r²SCAN shifted to the HSE06 gap run on SrPaNbO6 [P-31c] finished: direct absorption edge (α = 1 μm⁻¹) = 5.09 eV, calculated absorption edge offset above E_g = 0.12 eV, direct absorption edge (α = 10 μm⁻¹) = 5.38 eV, direct-transition absorption coefficient α(589 nm) = 0.00 per μm, ideal solar cell efficiency for a 0.5 μm thick absorber with direct absorption only = 0.0 %